First-principles data

* W$_2$Pb$_2$S$_5$Se$_3$ (#156), at 2 GPa: MGGAC N(E) within ~0.4 eV of E$_F$ 0.365 states/eV per atom
* MnRuSi (#8), on the lattice of MnFeSi: r2SCAN N(E) within ~0.4 eV of E$_F$ 0.266 states/eV per atom, largest local spin magnetic moment μ$_{spin}$ 2.395 Bohr magnetons
* AgZnTe$_2$ (#39): PBEsol N(E) within ~0.4 eV of E$_F$ 0.565 states/eV per atom, total energy with respect to the I-42d-ordered phase -1.164 meV atom⁻¹
* Mo$_2$W$_2$PdPt$_7$ (#25), +0.75% biaxial strain in the (001) plane: r2SCAN N(E) within ~0.4 eV of E$_F$ 0.546 states/eV per atom, strain energy 3.010 meV atom⁻¹, mean in-plane normal stress in the tension-positive convention 4.260 GPa
* SnAu$_2$H$_8$ (#2), -0.8% uniaxial strain along [100]: LDA (remark: doubtful: the average over energy may be far from the value at the Fermi level itself, and can even change the other way) N(E) within ~0.4 eV of E$_F$ 0.053 states/eV per atom
* AlBNP (#156): r2SCAN N(E) within ~0.4 eV of E$_F$ 0.135 states/eV per atom
* strontium iron molybdenum oxide (#123), P4/mmm order with 67% unlike pairs: PBEsol N(E) within ~0.4 eV of E$_F$ 0.341 states/eV per atom, spin polarization near E$_F$ -28.18 %, largest local spin magnetic moment μ$_{spin}$ 3.356 Bohr magnetons, total energy with respect to the Fm-3m-ordered phase 27.62 meV atom⁻¹
* Sc$_8$HfP$_6$ (#148), at 1.5 GPa: OFR2 N(E) within ~0.4 eV of E$_F$ 0.467 states/eV per atom
* Sn$_3$Se$_4$ (#14): MS0 N(E) within ~0.4 eV of E$_F$ 0.277 states/eV per atom
* La$_2$Co$_2$PbGe$_3$Si$_2$ (#5): SOGGA11 N(E) within ~0.4 eV of E$_F$ 0.401 states/eV per atom
* In$_2$C$_3$P$_6$ (#65): PBEsol (remark: doubtful: it relaxed to a cell whose proportions differ from the given one's by over 8%) N(E) within ~0.4 eV of E$_F$ 0.297 states/eV per atom
* Co$_3$Zn$_2$B$_2$ (#65), no spin: r2SCAN (remark: doubtful: the average over energy may be far from the value at the Fermi level itself, and can even change the other way) N(E) within ~0.4 eV of E$_F$ 0.702 states/eV per atom
* TaMo$_3$Se$_7$Te (#156): HSE06+D3(BJ) N(E) within ~0.4 eV of E$_F$ 0.177 states/eV per atom
* HfFe$_4$Al$_8$ (#139): TASK N(E) within ~0.4 eV of E$_F$ 0.444 states/eV per atom, spin polarization near E$_F$ -30.47 %, largest local spin magnetic moment μ$_{spin}$ 2.126 Bohr magnetons
* Sr$_3$Rh$_7$Cu$_2$ (#166), at 5 GPa: HSE06 N(E) within ~0.4 eV of E$_F$ 0.622 states/eV per atom
* SrNiPdInSi (#28): LDA N(E) within ~0.4 eV of E$_F$ 0.580 states/eV per atom
* Ta$_3$W$_{13}$ (#38): PBEsol N(E) within ~0.4 eV of E$_F$ 0.408 states/eV per atom
* Fe$_2$Pd$_3$Pt$_3$ (#69): LDA N(E) within ~0.4 eV of E$_F$ 1.138 states/eV per atom, largest local spin magnetic moment μ$_{spin}$ 3.153 Bohr magnetons
* Pt$_2$NiPdTe$_8$ (#2): rVV10 N(E) within ~0.4 eV of E$_F$ 0.493 states/eV per atom, isotropic shear modulus μ (Hill approximation) 26.12 GPa, E$_{VRH}$ 67.46 GPa, VRH Poisson's ratio 0.291
* MgScRhPt (#131): HSE06 N(E) within ~0.4 eV of E$_F$ 0.232 states/eV per atom
* Pt$_{10}$CdIn (#65), +1.6% biaxial strain in the (001) plane: vdW-DF-C09 N(E) within ~0.4 eV of E$_F$ 0.875 states/eV per atom
* Ga$_7$N$_2$As$_3$Sb$_2$ (#160): r2SCAN+rVV10 N(E) within ~0.4 eV of E$_F$ 0.122 states/eV per atom
* Cu$_2$CdSiSe$_4$ (#40): PBEsol+D3 N(E) within ~0.4 eV of E$_F$ 0.354 states/eV per atom
* PdPt$_3$Si$_4$ (#6): HISS N(E) within ~0.4 eV of E$_F$ 0.196 states/eV per atom